First-principles data

trigonal HfTi₂MoN₄ (P3m1), under an applied pressure of 6 GPa by LDA (VWN) => density of states within about 0.2 eV of the Fermi level 0.570 states/eV per atom
Ag6GaSn (Pmm2), -1.5% biaxial strain in the (001) plane by DFT (PBEsol) => volume 17 Å³ per atom